Simulation summary

With DFT (PBEsol), we obtain for the point defect Ir<sub>Pd</sub> in monoclinic PdSrPO<sub>5</sub> in No. 15 (on 1 of 4 sublattice sites) a density of states within about 0.4 eV of the Fermi energy of 0.115 states/eV per atom and a spin polarisation of the electronic states near the Fermi level of 1.27 %.

Calculations on rhombohedral Pd<sub>2</sub>Te<sub>3</sub>(11-20) surface in No. 166 (film thickness 4.0 Å) with optB88-vdW yield a density of states within about 0.2 eV of the Fermi energy of 0.393 states/eV per atom.